First-principles data

Calculations on trigonal BaGaGeH [P3m1, #156] with PBEsol yield a ΔE$_f$ of -0.6 eV atom⁻¹.

With PBEsol, we obtain for tetragonal Ta$_2$NbC$_3$ [I4/mmm, #139] a ΔE$_f$ of -0.7 eV atom⁻¹.

Calculations on SrAg2Sn2 [I4/mmm] with PBEsol yield a ΔE$_f$ of -0.4 eV atom⁻¹.

Calculations on MgCd2Se3 [P3m1] with PBEsol yield a ΔE$_f$ of -0.8 eV atom⁻¹.

Calculations on cubic ZrAg$_2$Zn [Fm$\bar{3}$m, #225] with r2SCAN+rVV10 yield a ΔE$_f$ of -0.1 eV atom⁻¹.

With LDA, we obtain for cubic ZnSe [Fm$\bar{3}$m, #225] a ΔE$_f$ of -0.4 eV atom⁻¹. As measured, ZnSe (stilleite, F-43m) has a formation enthalpy of -39.1 kcal/mol (298 K).

Calculations on trigonal HfTi$_2$N$_3$ [P$\bar{3}$m1, #164] with PBEsol yield a ΔE$_f$ of -1.9 eV atom⁻¹.

Calculations on Ta3TiC4 [Pm-3m] with PBEsol yield a ΔE$_f$ of -0.8 eV atom⁻¹.

Calculations on tetragonal TiTaGe$_2$ [P4/mmm, #123] with LDA (remark: doubtful: it includes the strain energy of another functional's geometry) yield a ΔE$_f$ of -0.3 eV atom⁻¹.

With r²SCAN, we obtain for hexagonal TiNb$_2$CN$_2$ [P$\bar{6}$m2, #187] a ΔE$_f$ of -1.1 eV atom⁻¹.

Calculations on trigonal AgCuSn$_3$ [P3m1, #156] with AM05 (remark: doubtful: it includes the strain energy of another functional's geometry) yield a ΔE$_f$ of 0.1 eV atom⁻¹.

With PET-MAD-S 1.6 (machine-learned potential), we obtain for tetragonal ordered TaGe$_{0.5}$Si$_{1.5}$ [P4mm, #99] a ΔE$_f$ of -0.3 eV atom⁻¹.